Simulation summary

## Co5Mo3 (R32, #155)
PET-OMat-S (machine-learned potential) results
elastic tensor component C44: 76.71 GPa
polycrystalline Poisson's ratio ν (Hill average): 0.369
longitudinal acoustic velocity (polycrystalline average): 5.552 km s⁻¹
S-wave velocity of the polycrystalline material: 2.530 km s⁻¹
Debye temperature (elastic): 366.1 K

## GaInAsSb (P3m1)
MACE-MPA-0 (machine-learned potential) results
elastic tensor component C44: 19.99 GPa

## MoCo3GeSi3 (R3)
PET-OMat-S (machine-learned potential) results
elastic tensor component C44: 82.37 GPa

## Rb2PdC2 (P-3m1, #164)
PET-OMat-S+D3(BJ) (machine-learned potential) results
elastic tensor component C44: 5.02 GPa
polycrystalline Poisson's ratio ν (Hill average): 0.315